DFT results

the aqueous cleavage of the Si-N bond of SiH-NH at a corner of the cage Si4(NH)6, whose other corners bear H (a cluster model of silicon nitride) by HF2⁻, 3 further explicit waters, etchant at 1 mol/L, associative path | PBE0-D3(BJ)/SMD//B3LYP-D4 (remark: this method missed its lab check; in ωB97M-V/SMD it lies below a neighboring minimum, so is no barrier from that side) | ΔG of TS2 vs. separated reactants (Si–N cleavage, 25 °C) -30.8 kJ/mol
H3PO4-mediated aqueous-phase hydrolysis of the Si–N linkage in SiF-NH at one vertex of a cage-like silicon nitride cluster, Si4(NH)6, carrying H at its other vertices, 3 extra explicit H2O, [etchant] = 1 M, associative pathway | PBE0-D3(BJ)/SMD//B3LYP-D4 (remark: this method missed its lab check; in ωB97M-V/SMD it lies below a neighboring minimum, so is no barrier from that side) | G_rel of the 2nd TS (H transfer, 25 °C, reference: reactants at infinite separation) -5.6 kJ/mol | Gibbs energy ΔG of transition state 3 (hydrogen transfer step) with respect to infinitely separated reactants at 25 °C -35.1 kJ/mol